Simulation summary

rVV10 gives C10H8Br2F2N2Pd [P-1, #2] (at 1 gigapascals) a lattice constant a of 4.358 Å, a lattice constant b of 7.617 Å, a lattice constant c of 9.015 Å, a density of 2.724 g/cm³, a mean distance to the nearest neighbour of 1.309 Å and a shortest distance from F to its first shell of neighbours of 2.003 Å. PBEsol gives Fe3Co2PtNi2 [Fmmm, #69] a lattice constant a of 7.017 Å, a lattice constant b of 7.161 Å, a lattice constant c of 7.282 Å, a density of 10.85 g/cm³ and a mean distance to the nearest neighbour of 2.507 Å.